Compound  Case  Functional  Remark  Result
α-cristobalite SiO2(101) with 4.9 single Si-OH groups per nm²  reaction O-AlEt2* → O-AlHEt* + CH2=CH2 (β-hydride elimination; following O-H* + AlEt3 → O-AlEt2* + C2H6; the grafted Al is bonded to one O and one OH of the surface), 1.63 nm² cell  ωB97M-V//r2SCAN+rVV10  not checked against measurements  activation energy barrier (Ea) 2.20 eV; Eb,rev referenced to the adsorbed products 0.75 eV
bare TiN(100)  reaction [C6H6N]* + Mo(NMe2)4 → NMe2* + [C6H6N]Mo(NMe2)3 (Mo(NMe2)4 = tetrakis(dimethylamido)molybdenum) at a full inhibitor layer of aniline (bound by aniline → C6H6N* + ½ H2; 4.5 per nm²), 1.78 nm² cell  optB88-vdW//r2SCAN+rVV10  not checked against measurements; from a constrained structure, not a true saddle; its electronic state is in doubt  ETS − EIS, with the adsorbed state as initial state (IS) 4.53 eV
bare (110) face of molybdenum  reaction Mo(C6H6)2 → C12H11Mo* + H* (by C-H scission), 1.12 nm² cell  r2SCAN+rVV10  this method missed its lab check on barriers; crowded by its periodic images; the adsorbed molecule has a nearly broken bond  ETS − EIS, with the adsorbed state as initial state (IS) 1.13 eV
Si(100)-(2×1), with one Cl on each dimer atom  etch step (*Si)SiCl3 + Cl(g) → *Si• + SiCl4(g) (Cl• breaking the last Si-Si back bond; once the site has reacted with 2 Cl2), 1.18 nm² cell  HSE06-D3(BJ)//r2SCAN+rVV10 with a ωB97M-V cluster correction  r2SCAN+rVV10 missed its lab check on barriers; includes the strain of a crowded layer; semilocal DFT tends to lower or remove radicals' barriers  forward activation barrier starting from the adsorbed reactant 0.63 eV
W(110) at zero adsorbate coverage  etch step O3(g) → 3 O (each on 3 W) (O3 breaking its O-O bond), 1.13 nm² cell  r2SCAN+rVV10  not checked against measurements; no saddle was found  Ea from the initial state of the path 0.00 eV
clean AlAs(110)  reaction Be (adatom) + Al (top layer) → Be (top layer) + Al (adatom) (an adatom's exchange into the top layer), 1.36 nm² cell  RPBE//r2SCAN+rVV10  not checked against measurements  activation energy barrier (Ea) 0.42 eV; activation energy for the back reaction 0.70 eV
NH2/OH/NH-terminated a-Si2N2O (1.7, 3.4 and 3.4 groups/nm², respectively)  etch step (*NH)(*O)SiF2 + HCl(g) → (*O)SiClF2···*NH2 (HCl adding across the Si-N back bond; once the site has reacted with 1 HF), at the Si that starts bonded to F at 1.58, F at 1.60, O at 1.62 and N at 1.68 Å, 1.18 nm² cell  r2SCAN+rVV10  this method missed its lab check on barriers; a higher saddle may lie on the way; a lower path may exist; its edge-sharing tetrahedra may be unusually reactive; one patch of a glass that a learned potential made; one site of one small amorphous model; other bonds change too; the saddle covers only a later part of the step; the surface is metastable, as it has a lower form  Ea from the start of the path 0.69 eV; relative TS energy (separated reactants = 0) -0.14 eV
Si0.5Ge0.5(100)-2×1 with one F saturating the dangling bond of each dimer atom  etch step (*Si)2SiF2 + HF(g) → (*Si)SiF3 + *SiH (HF breaking the Si-Si back bond; once the site has reacted with 1 F2), at the Si that starts bonded to F at 1.59, F at 1.59, Si at 2.33 and Si at 2.34 Å, whose 2.34 Å bond breaks, 1.22 nm² cell  HSE06-D3(BJ)//r2SCAN+rVV10 with a CCSD(T) cluster correction  r2SCAN+rVV10 missed its lab check on barriers; one random arrangement of the alloy  E(TS) − E(adsorbed reactants) 1.79 eV; relative TS energy (separated reactants = 0) 1.41 eV; energy barrier for the reverse reaction 2.66 eV
amorphous Si3N4 with 4.3×10¹⁴ cm⁻² NH2 and 4.3×10¹⁴ cm⁻² NH  reaction APTES → C9H22NO3Si* + H* (by N-H scission, opening one of the surface's Si-N bonds; APTES = (3-aminopropyl)triethoxysilane), 1.16 nm² cell  HSE06-D3(BJ)//r2SCAN+rVV10  r2SCAN+rVV10 missed its lab check on barriers; crowded by its periodic images; its edge-sharing tetrahedra may be unusually reactive; one patch of a glass that a learned potential made; the slab has a lower form  ETS − EIS, with the adsorbed state as initial state (IS) 1.43 eV; ETS − E(separated reactants) -0.02 eV
amorphous WO3 with an OH density of 4.1 nm⁻², as a model of native W oxide  reaction Hf(NO3)4 → Hf(NO3)3* + NO3*, 1.46 nm² cell  HSE06-D3(BJ)//r2SCAN+rVV10  r2SCAN+rVV10 missed its lab check on barriers; one patch of a glass that a learned potential made; the saddle covers only part of the step  ETS − EIS, with the adsorbed state as initial state (IS) 0.85 eV; ETS − E(separated reactants) -0.58 eV
bare (0001) face of cobalt  reaction CoCp2 → Co(C5H5)* + C5H5* (CoCp2 = bis(cyclopentadienyl)cobalt), 0.84 nm² cell  r2SCAN+rVV10  this method missed its lab check on barriers; crowded by its periodic images; from a constrained structure, not a true saddle; the adsorbed molecule has a nearly broken bond  ETS − EIS, with the adsorbed state as initial state (IS) 0.69 eV
bare (0001) face of alpha-phase Al2O3  etch step CH3F(g) → CH3 (on 1 O) + F (on 1 Al) (CH3F breaking its C-F bond), 1.37 nm² cell  ωB97M-V//r2SCAN+rVV10  not checked against measurements  forward activation barrier starting from the adsorbed reactant 1.37 eV; transition-state energy vs. reactants at infinite separation 0.33 eV; energy barrier for the back reaction 2.22 eV
hydroxylated wurtzite ZnO(0001) with 5.6 bridging OH/nm²  reaction O-H* + GaCl3 → O-GaCl2* + HCl (first ligand exchange), 1.08 nm² cell  rev-vdW-DF2//r2SCAN+rVV10  r2SCAN+rVV10 missed its lab check on barriers; the polar slab has an unscreened field; the saddle may be that of another motion  forward barrier from an intermediate state 1.84 eV; saddle-point energy relative to the separated reactants -1.59 eV; reverse barrier from an intermediate 1.19 eV; overall activation energy, largest rise from any state to a later one, with desorption included 2.24 eV
adsorbate-free AlN(10-10)  reaction Sc (adatom) + Al (top layer) → Sc (top layer) + Al (adatom) (an adatom's exchange into the top layer), 1.23 nm² cell  r2SCAN+rVV10  not checked against measurements  activation energy barrier (Ea) 1.73 eV; activation energy for the back reaction 2.02 eV
amorphous Ta2O5 with 4.7 OH per nm²  reaction HfCp(OMe)3 → HfC8H14O3(H)* (in which the surface's O-H bond parts, with what it took from the surface in brackets; HfCp(OMe)3 = (cyclopentadienyl)trimethoxohafnium), 1.27 nm² cell  ωB97M-V//r2SCAN+rVV10  r2SCAN+rVV10 missed its lab check on barriers; from a constrained structure, not a true saddle; includes a rearrangement of the surface; one patch of a glass that a learned potential made; the slab has a lower form  ETS − EIS, with the adsorbed state as initial state (IS) 0.35 eV
otherwise H-covered 4H-SiC(0001) with bilayer steps  reaction SiHCl(g) → SiHCl* (addition to dangling bonds; the Si atom bridges the two sites) at two neighbouring atoms of a step's edge (bare C and bare C), 2.62 nm² cell  RPBE//r2SCAN+rVV10  r2SCAN+rVV10 missed its lab check on barriers; a spin crossing wasn't calculated  surface reaction barrier from the adsorbed reactant, E_act 0.03 eV; saddle-point energy relative to the separated reactants -2.46 eV; activation energy for the back reaction 0.36 eV
Cu2O(100) with 5.6 bridging OH per nm² (a model of copper's native oxide)  reaction [C4H9S]* + Ru(EtCp)2 → EtCp* + [C4H9S]Ru(EtCp) (Ru(EtCp)2 = bis(ethylcyclopentadienyl)ruthenium) at a full inhibitor layer of butanethiol (bound by BuSH + OH* → C4H9S* + H2O; 5.6 per nm²), 1.43 nm² cell  r2SCAN+rVV10  not checked against measurements; a surface atom is drawn up, over an unknown barrier; an inhibitor lifts off the surface, over an unknown barrier; crowded by its periodic images; from a constrained structure, not a true saddle  ETS − EIS, with the adsorbed state as initial state (IS) 6.20 eV